First-principles data

| Compound | Case | Theory | Remark | Sodium-23 electric quadrupole coupling constant eQV_zz/h [MHz] | Voronoi spin population of the atom [electrons] |
|---|---|---|---|---|---|
| Si | substitutional gold neighboring the sodium interstitial, charge +1, spin 1/2, about Cs symmetry, nucleus: Na with 9 Si at 2.52 to 2.84 Å and 1 Au at 2.68 Å, part of the defect, 4.47 Å from the atom with the most spin | DD-PBE0 on HSE06 geometries | the ground state is unsure | -0.45 | 0.006 |